crystal & space group & system & functional & result \\
\hline
HfSi2 & - & (110) film, about 11 Å thick & PBE & cell length a 3.663 Å; lattice parameter b 7.520 Å; mean NN distance 2.528 Å; thickness between the outermost atoms 9.458 Å \\
ordered AlP$_{0.5}$As$_{0.5}$ & R3m & neutral vacancy on the P sublattice, relative to the pure elements, supercell of 52 atoms & LDA & formation enthalpy 4.2 eV \\
ordered Mo$_{1.5}$W$_{0.5}$Pt$_3$Au$_3$ & I4mm & - & EAM (force field) & volume 17 Å3/atom \\
ZrTa2C3 & P-3m1 & neutral C vacancy (next to 3 Ta and 3 Zr), 24-atom cell, from the pure elements & r²SCAN & formation enthalpy 1.4 eV \\